Simulation summary

| compound | symmetry | case | functional | remark | result |
|---|---|---|---|---|---|
| Sr-Ca-Au-Ga compound SrCaAuGa | No. 160 | fixed SrCaRhGa cell | PBEsol | - | resistivity–mean free path product in the basal plane 14.74 10⁻¹⁶ Ω m²; ρλ along the c-axis 17.77 10⁻¹⁶ Ω m² |
| cesium potassium rubidium telluride (CsKRb2Te2) | No. 164 | - | r2SCAN | - | harmonic average of the effective mass of holes over crystal directions 0.585 mₑ; G_H 5.65 GPa; Hill Young's modulus E_H 14.89 GPa; C11 27.76 GPa; C12 19.43 GPa |
| Ti-Pt compound Ti2Pt3 | No. 139 | - | r2SCAN | without LO-TO splitting | maximum zone-center phonon frequency (no LO-TO splitting) 285 cm-1 |
| lithium hafnium iridium silicide (LiHfIrSi) | No. 216 | - | PET-OMat-S (machine-learned potential) | - | bulk modulus 163 GPa |
| Pt-Ni-Ag compound Pt8NiAg | No. 10 | - | PBEsol+DMFT | - | largest screened d-shell local moment in the paramagnetic phase 0.585 μB; maximum instantaneous local moment of a d shell 1.045 μB; quasiparticle mass enhancement factor m*/m_b 1.236 |
| TaTiC2 | P-6m2 | - | r2SCAN | - | ΔE_f -0.17 eV per atom |
| MgGe2S2Se | No. 71 | - | mBEEF | - | ΔE_f -0.53 eV per atom |
| zirconium titanium vanadium germanide (Zr3TiV4Ge4) | No. 107 | - | r²SCAN+D3(BJ)-ATM | - | volume 16.2 A^3/atom |
| InGaOSe2 | No. 9 | - | r2SCAN | doubtful: it relaxed to a cell whose proportions differ from the given one's by over 8%; without LO-TO splitting | maximum zone-center phonon frequency (no LO-TO splitting) 733 cm-1 |
| TaOsP | P-62m | - | r2SCAN | - | volume 14.3 A^3/atom |
| SrZrTeO6 | P312 | - | r2SCAN | without LO-TO splitting | maximum zone-center phonon frequency (no LO-TO splitting) 688 cm-1 |
| lithium silver gallium sulfide (LiAgGa2S4) | No. 121 | - | WC | - | lowest zone-centre optic mode frequency (negative when imaginary) 58.99 cm-1 |